Computed values

At the r²SCAN+rVV10 level, a top Ca atom (originally bonded to 7 F) carrying 2 HCOO (the surface has 2 F fewer) on CaF2(111) (1.52 nm² cell) shows a Bader atomic charge of Ca of 1.68 e, a Q_Bader(ligands, total) of -1.68 e, a displacement of the Ca atom away from the surface of 0.06 Å, a shortest calcium–surface bond length of 2.29 Å and a number of bonds still linking the Ca atom to the surface of 5.